* gas-phase dissociative electron attachment e⁻ + RhCp(CO)(py) → RhCp(CO)⁻ + pyridine, py: pyridine: ωB97M-V//ωB97X-D3(BJ) (remark: not checked against measurements) reaction threshold energy from thermochemistry at 0 K -0.01 eV
* S⁻ formation from gaseous HfS2 by electron-induced ion-pair dissociation, leaving HfS⁺: r²SCAN-D4//ωB97X-D3(BJ) (remark: not checked against measurements) reaction threshold energy from thermochemistry at 0 K 10.30 eV
* gas-phase reaction e + ZrHCl2 → ZrCl2 + H⁺ + 2e: ωB97M-V//ωB97X-D3(BJ) (remark: not checked against measurements) reaction threshold energy from thermochemistry at 0 K 16.57 eV
* electron-attachment-induced cleavage of vapor-phase WO(OH) into neutral W(OH) and the atomic oxygen anion: B2GP-PLYP-D3(BJ)//ωB97X-D3(BJ) (remark: not checked against measurements; a ground state's spin is unsure) reaction threshold energy from thermochemistry at 0 K 6.44 eV
* electron-attachment-induced cleavage of vapor-phase MoH2Cl into neutral MoH2 and the atomic chlorine anion: r²SCAN-D4//ωB97X-D3(BJ) (remark: not checked against measurements) reaction threshold energy from thermochemistry at 0 K 0.44 eV
* electron-attachment-induced PH3 loss from gas-phase Fe(CO)3(PH3) giving Fe(CO)3⁻: PBE0-D3(BJ)//ωB97X-D3(BJ) (remark: not checked against measurements; a ground state's spin is unsure) reaction threshold energy from thermochemistry at 0 K -0.36 eV
* gas-phase dissociative electron attachment e⁻ + SeH(iPr) → SeH⁻ + iPr: PBE0-D3(BJ)//ωB97X-D3(BJ) (remark: not checked against measurements) reaction threshold energy from thermochemistry at 0 K 0.41 eV
* gas-phase ion-pair formation e⁻ + Mo(CO)5(PMe3) → Mo(CO)5⁻ + PMe3⁺ + e⁻: B2GP-PLYP-D3(BJ)//ωB97X-D3(BJ) (remark: not checked against measurements) reaction threshold energy from thermochemistry at 0 K 7.98 eV
* the gas-phase dissociative ionization e⁻ + Ir(NMe2)3 → Ir(NMe2)2 + NMe2⁺ + 2 e⁻: B2GP-PLYP-D3(BJ)//ωB97X-D3(BJ) (remark: not checked against measurements; a ground state's spin is unsure; the ion is taken intact, though it has a lower isomer) reaction threshold energy from thermochemistry at 0 K 11.96 eV
* gas-phase dissociative ionization e⁻ + BH3(PMe3) → BH2(PMe3) + H⁺ + 2 e⁻: PBE0-D3(BJ)//ωB97X-D3(BJ) (remark: not checked against measurements) reaction threshold energy from thermochemistry at 0 K 17.44 eV
* electron-attachment-induced cleavage of vapor-phase InCl2(NSi2H6) into neutral InCl(NSi2H6) and the atomic chlorine anion: PBE0-D3(BJ)//ωB97X-D3(BJ) (remark: not checked against measurements) reaction threshold energy from thermochemistry at 0 K 0.21 eV
* gas-phase dissociative electron attachment e⁻ + Ta(NtBu)(NMe2)2 → Ta(NtBu)(NMe2) + NMe2⁻: ωB97M-V//ωB97X-D3(BJ) (remark: not checked against measurements) reaction threshold energy from thermochemistry at 0 K 3.46 eV